Computed values

According to r2SCAN+rVV10//rev-vdW-DF2, the reaction Mo((CH3)3CN)2(N(CH3)2)2* → Mo(CH3C(CH2)(CH3)N)((CH3)3CN)(N(CH3)2)2* + H* on Mo(321) precovered with 5.4 Al per nm² (periodic surface cell of 1.67 square nanometres) (remark: the same calculation in rev-vdW-DF2 missed its lab check on clean surfaces' barriers) has a barrier height from the adsorbed reactant to the transition state of 0.82 eV and a transition-state level on the energy profile, with the gas-phase reactant as zero of -2.60 eV.

At the RPBE//rev-vdW-DF2 level, splitting of an adsorbed CH species into atomic C and atomic H, both adsorbed on Ru(0001) shows a barrier height from the adsorbed reactant to the transition state of 0.90 eV.